Calculated properties

r2SCAN run on TiSi2 [Cmcm], I trapped at a vacancy of Si, the lowest of the inequivalent Si sites, I next to 4 Ti and 8 Si finished: I vibrational energy ħω (lowest of three modes, frozen host lattice) = 21 meV, energy quantum of the second-highest of the three localised iodine vibrations with the host held fixed = 22 meV, highest I vibrational frequency ħω in the rigid-lattice approximation = 22 meV
RPBE run on Ni [Fm-3m], I in an interstitial position (I(i)), spin-polarized (FM), other low-energy site, I occupies an Ni lattice site, expelling that Ni atom, CN(I–Ni) = 12, host Ni shifted off ideal sites, 0.36 Å to the nearest ideal Ni site finished: I vibrational energy ħω (lowest of three modes, frozen host lattice) = 16 meV, energy quantum of the second-highest of the three localised iodine vibrations with the host held fixed = 17 meV, highest I vibrational frequency ħω in the rigid-lattice approximation = 25 meV